Computed values

With B3LYP-D4/C-PCM, we obtain for the intermediate that forms as the HF2⁻ ion splits the Ga–N bond of an aqueous Ga(NH2)2(NH3)-NHGa(NH2)2(NH3) cluster used to model GaN (3 further explicit waters, etchant at 1 mol/L, a path on which the metal first binds the new group; at this point: with the bond whole and a new group other than water on the metal) a Ga(central)–N(leaving) bond length of 2.066 angstrom. With B3LYP-D4/C-PCM, we obtain for the first transition state in the aqueous cleavage of the Ga-N bond of Ga(NH2)2(NH3)-NHGa(NH2)2(NH3) (a cluster model of GaN) by H2O2 (keeping its O-O bond) (3 further explicit waters, etchant at 1 mol/L, a path on which the metal first binds the new group; at this point: Ga-O forms) a Ga(central)–N(leaving) bond length of 2.002 angstrom, an absolute value of the imaginary frequency of 105 cm^-1, an incipient Ga–O bond length of 2.725 angstrom and an angle θ between the incipient bond and the bond to the leaving group (LG) of 78 degrees.